First-principles data

- InGaAl5P7 in R3m, neutral Al vacancy (site 4 of 5), 42-atom cell, from the pure elements: DFT (PBEsol) formation energy 5.04 eV
- rhombohedral GaS in R-3m, Zn-for-S substitution, substituted fraction x = 1/14: r²SCAN+rVV10 lattice constant a 3.619 Å, lattice constant c 22.55 Å, mean distance from the doped site to its 3 nearest neighbours 2.493 Å, change in volume per atom -1.330 %